compound & method & remark & result \\
\hline
a-HfSiO4–largely disordered Sr3Nb interface, interfacial oxygen 7 nm⁻² & r²SCAN & a learned potential made the glass & work function Φ of the detached electrode 2.708 eV \\
a-ZrO2–crystalline HfWC2 interface, interfacial oxygen 2 nm⁻² & r²SCAN & a learned potential made the glass & work function Φ of the detached electrode 5.297 eV; unrelaxed work of separation 3.944 J m-2 \\
a-Al2O3–crystalline Cr3Hf interface & r²SCAN & a learned potential made the glass & work function Φ of the detached electrode 3.683 eV; unrelaxed work of separation 3.690 J m-2 \\
Pd3Be on amorphous HfO2 & r²SCAN & a learned potential made the glass & work function Φ of the detached electrode 4.621 eV; unrelaxed work of separation 1.647 J m-2 \\
a-HfO2–SbTl interface & r²SCAN & a learned potential made the glass & work function Φ of the detached electrode 3.703 eV; unrelaxed work of separation 0.478 J m-2 \\
a-Al2O3–crystalline W3AlN4 interface, interfacial oxygen 7 nm⁻² & r²SCAN & a learned potential made the glass & work function Φ of the detached electrode 5.795 eV \\
crystalline MoTi on amorphous Al2O3 with 2 O/nm² between them & r²SCAN & a learned potential made the glass & work function Φ of the detached electrode 4.434 eV; unrelaxed work of separation 3.110 J m-2 \\
a-HfSiO4–crystalline NbZrC2 interface, interfacial oxygen 2 nm⁻² & r²SCAN & a learned potential made the glass & work function Φ of the detached electrode 5.097 eV; unrelaxed work of separation 2.014 J m-2 \\
a-ZrO2–crystalline TaC interface, interfacial oxygen 4.5 nm⁻² & r²SCAN & a learned potential made the glass & work function Φ of the detached electrode 6.870 eV \\
a-HfSiO4–largely disordered PbPd interface, interfacial oxygen 4.5 nm⁻² & r²SCAN & a learned potential made the glass & work function Φ of the detached electrode 4.115 eV \\
a-HfO2–crystalline Al3Mo interface, interfacial oxygen 4.5 nm⁻² & r²SCAN & a learned potential made the glass & work function Φ of the detached electrode 4.346 eV; unrelaxed work of separation 2.625 J m-2 \\
a-Al2O3–largely disordered CaPd interface & r²SCAN & a learned potential made the glass & work function Φ of the detached electrode 2.771 eV; unrelaxed work of separation 3.101 J m-2 \\
a-Al2O3–crystalline ScVN2 interface, interfacial oxygen 2 nm⁻² & r²SCAN & a learned potential made the glass & work function Φ of the detached electrode 4.014 eV; unrelaxed work of separation 2.675 J m-2 \\
a-ZrO2–Hf3Ba interface & r²SCAN & a learned potential made the glass & work function Φ of the detached electrode 2.631 eV; unrelaxed work of separation 2.816 J m-2 \\
a-HfSiO4–crystalline MgNb interface, interfacial oxygen 7 nm⁻² & r²SCAN & a learned potential made the glass & work function Φ of the detached electrode 3.305 eV; unrelaxed work of separation 1.885 J m-2 \\
crystalline MoAlN2 on amorphous ZrO2 with 4.5 O/nm² between them & r²SCAN & a learned potential made the glass & work function Φ of the detached electrode 6.073 eV \\
a-ZrO2–crystalline Cu interface, interfacial oxygen 4.5 nm⁻² & r²SCAN & a learned potential made the glass & work function Φ of the detached electrode 6.058 eV; unrelaxed work of separation 2.781 J m-2 \\
Cd3Co on amorphous HfO2 & r²SCAN & a learned potential made the glass & work function Φ of the detached electrode 3.920 eV; unrelaxed work of separation 0.634 J m-2 \\
crystalline Nb3WC4 on amorphous HfSiO4 with 2 O/nm² between them & r²SCAN & a learned potential made the glass & work function Φ of the detached electrode 5.448 eV; unrelaxed work of separation 1.809 J m-2 \\
a-Al2O3–NiSi3 interface & r²SCAN & a learned potential made the glass & work function Φ of the detached electrode 4.717 eV; unrelaxed work of separation 1.560 J m-2 \\
a-HfO2–crystalline Ta3Lu interface, interfacial oxygen 4.5 nm⁻² & r²SCAN & a learned potential made the glass & work function Φ of the detached electrode 3.842 eV; unrelaxed work of separation 3.722 J m-2 \\
a-Al2O3–crystalline Zr3NbC4 interface, interfacial oxygen 4.5 nm⁻² & r²SCAN & a learned potential made the glass & work function Φ of the detached electrode 4.615 eV \\
a-HfO2–Ru3Pd interface & r²SCAN & a learned potential made the glass & work function Φ of the detached electrode 4.532 eV; unrelaxed work of separation 1.767 J m-2 \\
a-HfO2–crystalline MoNb interface, interfacial oxygen 2 nm⁻² & r²SCAN & a learned potential made the glass & work function Φ of the detached electrode 4.738 eV; unrelaxed work of separation 2.752 J m-2 \\